| Compound | Space group | System | Theory | Remark | Result | experimental value |
|---|---|---|---|---|---|---|
| rock-salt NbC | - | - | PBEsol | - | density of states within about 0.2 eV of the Fermi level 0.360 states/eV per atom; mean Fermi velocity 8.202 10⁵ m/s; shear modulus (Hill average) 222.4 GPa; Young's modulus (Hill average) 542.3 GPa; elastic constant C11 721.8 GPa; elastic constant C12 121.9 GPa | shear modulus 167 GPa (average shear modulus), Young's modulus 580 GPa, C11 620 GPa (rock salt, single crystal), C12 200 GPa (rock salt, single crystal) |
| MgZn5O6 | P3m1 | - | PBE | - | hole mass (harmonic mean over directions) 0.591 m_e | - |
| orthorhombic ordered Sn0.5Si0.5C | Pmm2 | - | r2SCAN | - | density of states within about 0.2 eV of the Fermi level 0.319 states/eV per atom | - |
| monoclinic Si2GeP4 | P21/m | - | MACE-MPA-0 (machine-learned potential) | - | volume 21.9 Å³ per atom | - |
| trigonal Ti2CN | P-3m1 | +2.25% uniaxial strain parallel to [0001] | PBE | - | lattice constant a 2.979 Å; lattice constant c 5.256 Å; density 5.005 g/cm³; mean distance to the nearest neighbour 2.158 Å; shortest distance from N to its first shell of neighbours 2.177 Å; longest distance from N to its first shell of neighbours 2.177 Å | - |
| tetragonal Y3Si6N11 | P4bm | - | mBJ | - | theoretical band gap 4.12 eV | - |
| trigonal Ti2Si3C5 | P3m1 | +0.5% uniaxial strain parallel to [0001] | PBE | doubtful | hole mass (harmonic mean over directions) 0.874 m_e | - |
| orthorhombic BN | Fmm2 | +3% (010) biaxial strain | rev-vdW-DF2 | - | lowest optical phonon at the zone centre (negative if imaginary) 750.7 cm⁻¹ | - |
| trigonal ordered Ge0.75Si0.25 | P3m1 | under +1.8% shear between [1-100] and [0001] | GFN1-xTB (tight binding) | - | energy relative to the unstrained cell 0.685 meV/atom; shear stress 0.502 GPa | - |
| tetragonal ordered Hf0.5Ti0.5O2 | I-4m2 | external pressure of 5 GPa | PBEsol | without LO-TO splitting | top optical phonon 709 cm⁻¹ | - |
| perovskite SrMoO3 | Pm-3m | - | PBEsol | - | density of states within about 0.2 eV of the Fermi level 0.372 states/eV per atom | - |
| orthorhombic Si2GeO6 | C222 | -2.4% (001) biaxial strain | PBE | - | theoretical band gap 4.46 eV | - |